Computed values

[r²SCAN+rVV10] polar tetragonal (P4mm) PbZr₀.₅Ti₀.₅O₃(001) slab between the (001) faces of two short-circuited rhodium electrodes, 16 cation planes thick, ending in (Zr,Ti)O2 below and PbO above, ordered alloy, fcc Rh strained to fit the film, single domain, polarized toward the top interface, planes counted from the interface that the polarization points away from (remark: not checked against measurements; the electrode is strained by up to 6.0%): out-of-plane polar displacement of cations relative to anions in cation layer 13 = 0.35 angstrom, out-of-plane polar displacement of cations relative to anions in cation layer 14 = 0.46 angstrom, out-of-plane polar displacement of cations relative to anions in cation layer 15 = 0.35 angstrom, out-of-plane polar displacement of cations relative to anions in cation layer 16 = 0.52 angstrom
[r²SCAN+rVV10] a shorted capacitor of tetragonal (P4mm) KNbO3 (001) between VN(001) electrodes, 16 cation planes thick, ending in NbO2 below and KO above, rock-salt VN strained to fit the film, started as one domain, polarized away from the top interface, planes counted from the interface that the polarization points away from (remark: not checked against measurements): out-of-plane polar displacement of cations relative to anions in cation layer 13 = 0.07 angstrom, out-of-plane polar displacement of cations relative to anions in cation layer 14 = 0.10 angstrom, out-of-plane polar displacement of cations relative to anions in cation layer 15 = 0.03 angstrom, out-of-plane polar displacement of cations relative to anions in cation layer 16 = 0.03 angstrom
[r²SCAN+rVV10] tetragonal PbTiO₃(001) film (space group P4mm) between two short-circuited RuO₂-terminated SrRuO₃(001) electrodes, 17 cation planes thick, ending in PbO, cubic perovskite SrRuO3 strained to fit the film, abrupt single-domain model, with Ca in place of all the outermost cations at its top interface, polarized toward the top interface, planes counted from the interface that the polarization points away from (remark: not checked against measurements): out-of-plane polar displacement of cations relative to anions in cation layer 13 = 0.28 angstrom, out-of-plane polar displacement of cations relative to anions in cation layer 14 = 0.23 angstrom, out-of-plane polar displacement of cations relative to anions in cation layer 15 = 0.30 angstrom, out-of-plane polar displacement of cations relative to anions in cation layer 16 = 0.18 angstrom, out-of-plane polar displacement of cations relative to anions in cation layer 17 = 0.36 angstrom